Compound  Space group  System  Method  Remark  Result  experiment
ordered Ge0.25Si0.75O2  Cmmm  neutral vacant O site (site 2 of 3), 24-atom cell, μi = μi(pure element)  PBEsol  doubtful: it includes the strain energy of another functional's geometry  formation energy 5.06 eV  -
Sc4Pd3PtSb4  P-43m  -  PBEsol  -  transverse speed of sound in a polycrystal 2.595 km/s; elastic Debye temperature 313.8 K  -
Sr3HfTi2O9  P-3m1  -  SevenNet-l3i5 (machine-learned potential)  -  bulk modulus 163 GPa  -
ZrTa2C3  P-3m1  (10-10) face, 5.5 Å slab  PBEsol  -  surface energy 4.01 J/m²  -
tetradymite-type Sb2SeTe2  -  -  PBE+D3(BJ)  -  lattice constant a 4.192 Å; lattice constant c 29.23 Å; density 6.471 g/cm³; mean distance to the nearest neighbour 2.988 Å; mean spacing of the layers 9.742 Å  a = 4.188, c = 29.937 Å (tetradymite type)
CaCu5-type lanthanum pentanickel  -  -  optB86b-vdW  -  density of states within about 0.4 eV of the Fermi level 1.095 states/eV per atom; spin polarisation near the Fermi level -27.57 %; largest spin moment on one atom 0.310 μB  -
IrCo5  Cmmm  (010) face, 21.0 Å slab  PBEsol  -  calculated band gap 0.00 eV  -
SnZnS2  R3m  2D sheet, layer number N = 1  PBE0@PBE  -  calculated band gap 3.10 eV  -
WMoSe2Te2  P-6m2  -  rev-vdW-DF2  -  lattice constant a 3.418 Å; lattice constant c 13.55 Å  -
ordered Mg0.5Cd0.5Te  R3m  -  PBE  -  calculated band gap 1.24 eV  -
MoSSe  Pm  sheet, 1 layer  LAK  doubtful  ionization energy 6.24 eV  -
NbSnS2Se2  Pm  2D sheet, thickness of 3 layers  PBEsol  -  work function 5.47 eV  -
AgO  -  (101) film, about 8 Å thick, with Se for the outermost O  PBEsol  -  work function 5.20 eV  -
ordered Hf0.5Ti0.5Te2  P-3m1  neutral vacant Te site (next to 3 Hf), 24-atom supercell  PBE+D3(BJ)  -  mean outward shift of the defect site's first shell of neighbours -0.044 Å; largest shift of a host atom 0.084 Å  -
InGa2AlO6  R3  -  PBEsol  -  formation energy -2.12 eV per atom  -
indium(III) antimonide (InSb)  -  (010)-oriented film, slab thickness of about 9 Å  LDA  -  work function 4.59 eV  -
Al2InGa3Sb6  P31m  (10-10) surface, 6.6 Å film  HSE06  -  ionization energy 5.35 eV  -
VCoSb  F-43m  neutral vacant vanadium site, 24-atom supercell  PBEsol  -  mean outward shift of the defect site's first shell of neighbours 0.127 Å; largest shift of a host atom 0.127 Å  -
Hf4CN2  Cmme  -  PBE  -  density of states within about 0.4 eV of the Fermi level 0.462 states/eV per atom  -
Li2LuIn  Fm-3m  neutral Lu vacancy, 32-atom cell  PBE  -  density of states within about 0.4 eV of the Fermi level 0.337 states/eV per atom  -
ordered Sn0.1Ge0.6Si0.3  Cm  P replacing Si (site 1 of 3), 1 in every 9 substituted  PET-MAD-S 1.6 (machine-learned potential)  -  substitution energy 0.37 eV  -
Co2Ta3Nb3S12  P321  -  PBE  doubtful: it includes the strain energy of another functional's geometry  energy of mixing from CoTa3S6 and CoNb3S6 in the P6322 structure -0.493 meV/atom  -
SnSi4GeN8  Pm  -  PET-OMat-S+D3(BJ) (machine-learned potential)  -  shear modulus (Hill average) 76.06 GPa; Young's modulus (Hill average) 200.5 GPa; highest zone-centre vibration of the computed cell 1061 cm⁻¹; energy of mixing from SnGe5N8 and SnSi5N8 in the Pm structure -14.29 meV/atom; Poisson's ratio (Hill average) 0.318; Vickers hardness (empirical estimate) 11.49 GPa  -
LiYHfZr  P3m1  neutral Li-on-Zr antisite defect, 36-atom supercell  r²SCAN  -  density of states within about 0.4 eV of the Fermi level 1.002 states/eV per atom  -